Compound & Space group & System & Method & Remark & Result \\
\hline
low-density amorphous structure of InGaZnO4 at 5.53 grams per cubic centimetre & - & Zn atom (bonded to 5 O at 1.93 to 2.45 Å), defect-free, quenched sample 5 & r2SCAN & such values missed their lab check; a learned potential made the glass & ⁶⁷Zn quadrupolar coupling constant C_Q -32.1 MHz; quadrupolar asymmetry 0.43 \\
indium cluster containing 6 atoms, supported on tantalum(110) & - & unreacted with the surface & r2SCAN+rVV10 & this method missed its lab check; a larger cell may hold a lower, longer shape & energy of the heaped or upright form less the flat-lying form 0.88 eV \\
homogeneous gas-phase protolytic reaction between SiH2Cl2 and (CH3)2NNH2 producing SiHCl2NHN(CH3)2 and H2 & - & - & ωB97M-V//ωB97X-D3(BJ) & - & ratio of the Eckart tunneling-corrected to the uncorrected rate constant for the highest TS at 100 °C 7.5; ratio of the Eckart tunneling-corrected to the uncorrected rate constant for the highest TS at 200 °C 2.9; ratio of the Eckart tunneling-corrected to the uncorrected rate constant for the highest TS at 300 °C 2; ratio of the Eckart tunneling-corrected to the uncorrected rate constant for the highest TS at 400 °C 1.6 \\
Pd_Mo point defect in suspended monolayer 2H-MoSe2 & - & - & dielectric-dependent range-separated hybrid r2SCAN & the defect holds the carrier little better than the perfect sheet does; a charge is only barely stable; such values missed their lab check & ε(-/2-) − Ev 2.43 eV; Ec − ε(-/2-) 0.00 eV; (-1/-2) charge transition level relative to the vacuum level -3.55 eV \\
hydroxylated monoclinic ZrO2(-111), with 4.5 bridging OH per nm², carrying the product of O-H* + Ru(tmm)(CO)3 → O-Ru(CO)3(tmm·H)* & - & reaction Ru(CO)3(tmm·H)* + H2 → Ru(CO)2(tmm·H)(H2)* + CO, 1.33 nm² cell, gas at 10 Pa & transition-state theory on HSE06-D3(BJ)//r2SCAN+rVV10 & not checked against measurements & activation energy from the local Arrhenius slope for gaseous product desorption at 250 °C 0.34 eV; 250 °C desorption rate constant of the gaseous product, as log10(k/s⁻¹) 12.0 \\
quartz (silica) & P3221, No. 154 & complex formed by substitutional C on the Si site and substitutional C on the O site (C_Si–C_O), charge -1, spin 1/2, about C1 symmetry, nucleus: Si with 4 O at 1.65 to 1.75 Å and 1 C at 2.08 Å, 2.08 Å from the atom with the most spin & HSE06 & this charge is never the stable one; the isotropic part lacks core polarization & Fermi-contact hyperfine coupling a for silicon-29 29.2 MHz; ²⁹Si anisotropic hyperfine parameter b (with A∥ = a + 2b) 0.98 MHz \\
CHC(CH)NCH adsorbed on the Si-terminated CoSi2(111) surface & - & - & r2SCAN+rVV10//rev-vdW-DF2 & the same calculation in rev-vdW-DF2 missed its lab check & E_form (ref. CH4(g), NH3(g), H2(g)) 6.44 eV \\
amorphous TiO2 with 4.1 OH per nm² & - & H2O adsorbed on a full inhibitor layer of aniline (bound by aniline + OH* → C6H6N* + H2O; 2.7 per nm²), 1.46 nm² cell & r2SCAN+rVV10 & this method missed its lab check on layers' densities and losses; one patch of a glass that a learned potential made & energy of molecular adsorption, with negative values meaning bound -0.74 eV \\
amorphous indium zinc oxide with an atomic In:Zn ratio of 1:1 & - & O atom (neighbours Zn at 1.98 Å (which has 4 O), Zn at 2.00 Å (4 O), Zn at 2.06 Å (4 O), In at 2.17 Å (5 O); 2.73 Å from the defect) at an O vacancy (charge 0; the missing O was bonded to 3 In; nearest metals In at 1.8 Å, In at 1.9 Å, In at 2.7 Å, Zn at 3.0 Å and Zn at 3.3 Å) & LAK on r2SCAN geometries & such values missed their lab check; a learned potential made the glass & ¹⁷O quadrupole coupling constant (C_Q) -2.12 MHz; quadrupolar asymmetry 0.61 \\
gaseous MoO2ClBr⁺ & - & doublet, cation of: bromochlorodioxomolybdenum & ωB97X-D3(BJ) & - & θ_max(Br–Mo–O) 108 °; bond angle ∠(Cl–Mo–O) 113 °; θ(O–Mo–O) 107 ° \\
RhCl(PF3)2/Rh(211) adsorption system & - & - & rev-vdW-DF2 & this method missed its lab check; a bond is so stretched that an adsorbate may be little more than its pieces; some starts fell apart, so it may be short-lived & adsorption energy ΔE_ads (exothermic negative) -4.24 eV; formation energy E_f with respect to solid rhodium and gaseous HCl, HF, PH3 and H2 -6.93 eV \\
polar orthorhombic (Pca21) Hf0.5Zr0.5O2 with Y on 6.25% of the cation sites and compensating vacancies on 1.56% of the O sites & - & (111) film at -1% biaxial strain, one quasi-random Hf15Zr15Y2O63 cell, uniform polarization reversal through the tetragonal structure & r2SCAN+rVV10 & not checked against measurements; probably an upper bound & ferroelectric switching energy barrier 50.8 meV per formula unit \\
gas-phase reaction e + TaHF3 → TaHF2 + F⁺ + 2e & - & - & B2GP-PLYP-D3(BJ)//ωB97X-D3(BJ) & not checked against measurements; a ground state's spin is unsure & 0 K thermochemical limit for the reaction 23.39 eV \\
amorphous In-Ga-Zn oxide (In:Ga:Zn = 4:1:1) & - & In atom (with a share of the trapped electrons; neighbours O at 2.09, 2.18, 2.25 and 2.35 Å; nearest metal In at 2.94 Å; 1.82 Å from the defect) at an O vacancy (charge 0; the missing O was bonded to 2 In and 1 Ga; nearest metals In at 1.6 Å, In at 1.8 Å, Ga at 2.8 Å, In at 3.2 Å and In at 3.9 Å) & LAK ΔSCF on r2SCAN geometries & not checked against measurements; a learned potential made the glass; includes a lasting rearrangement of the glass & In 3d core-level shift (CLS) from the mean In binding energy in the pristine film -0.64 eV \\
clean Si(111)-2×2 with adatoms & - & band of the umbrella of SnH3 bonded to Si (one mode per cell) at the reacting site after the step SnH4(g) → SnH3* + H* (at an adatom and the nearest rest atom (bare Si and bare Si)), 1.5 nm² cell & PBEsol & the product may have lower forms & harmonic frequency 618 1/cm \\
bare ruthenium (0001) substrate & - & band of the rock of CH3 bonded to N (mixed with the antisymmetric deformation of CH3 bonded to N; the highest in wavenumber of 4 such; 4 modes per cell) at the reacting site after the step Hf(NMe2)4 → Hf(NMe2)3* + NMe2*, 1.0 nm² cell & r2SCAN+rVV10 & not checked against measurements; the product may have lower forms & out-of-plane IR intensity per cell 18 km/mol \\
Si0.5Ge0.5(100), with OH on each dimer's Si and H on its Ge, on alternate sides of the row & - & recoil ejection of GeH from the surface, kick along the outward normal to the group GeH as a whole, which has 1 Ge-Ge and 2 Ge-Si bonds to the surface and whose Ge lies 2.12 Å below the highest atom, 1.22 nm² cell at 0 K & r2SCAN & on a coarse k-mesh that may miss the band edges & calculated slab Eg before the momentum kick 1.52 eV \\
sapphire (alumina) & - & substitutional Br on the O site (Br_O), charge +1, no free-carrier scattering, 1e20 defects/cm³, averaged over directions & PBEsol (partly with r2SCAN force constants) + T-matrix and Boltzmann transport & the same calculation in r2SCAN missed its lab check on dopants that give free carriers; the defect's scattering is probably a little low & κL (300 K, defect IFC perturbation only) 30.2 W/(m·K) \\
B2 IrAl & Pm-3m & - & optB88-vdW//rev-vdW-DF2 & - & harmonic formation enthalpy at 298 K -0.946 eV per atom \\
gas-phase reaction Al(CH3CH(CH3)O)(CH3)2 + Si(OCH3)(OSiH3)3 → Al(OSi(OSiH3)3)(CH3CH(CH3)O)(CH3) + C2H6 & - & second reactant: a molecular model of a methoxy group; surface modeled: silica & ωB97M-V//ωB97X-D3(BJ) & not checked against measurements & singlet TS enthalpy relative to isolated reactants (T = 298 K) 146.2 kJ mol⁻¹ \\
tmeda adsorbed on Co/Si-terminated CoSi(100) precovered with 15.4 Si per nm² & - & 1.56 nm² cell, tmeda: tetramethylethylenediamine & rev-vdW-DF2 & the surface itself rearranges; an adsorbed state may be short-lived; the layer is metastable & net charge of the adsorbed species by Bader analysis 0.02 e; work-function difference between the surface with and without the adsorbate -1.55 eV; highest harmonic wavenumber of the adsorbate 3034 1/cm \\
monoclinic hafnium oxide & - & interstitial B (B_i), charge +2, spin 1/2, about C1 symmetry, nucleus: O with 4 Hf at 2.11 to 2.26 Å, 3.01 Å from the atom with the most spin & r2SCAN on HSE06 geometries & this charge is never the stable one; in a test radical the isotropic part was over 25% off the all-electron value & ¹⁷O isotropic hyperfine coupling constant -18.4 MHz; oxygen-17 anisotropic hyperfine constant b, defined by A∥ = a + 2b -6.95 MHz \\
gas-phase reaction TiF4 + NH3 → TiF3(NH2) + HF & - & - & PBE0-D3(BJ) & - & absolute wavenumber of the transition state's imaginary normal mode 78 1/cm; breaking N-H bond length in the transition state 1.561 Å; breaking Ti-F bond length in the transition state 2.355 Å; transition-state F-H bond length (bond being formed) 0.994 Å; transition-state Ti-N bond length (bond being formed) 1.958 Å \\
GaN(0001), with three F for every four top Ga atoms & - & band of the Ga-F stretch of F bonded to Ga (3 modes per cell), 1.0 nm² cell & r2SCAN+rVV10 & the slab has an unscreened polarization field & ω_harm (intensity-weighted mean) 658 1/cm \\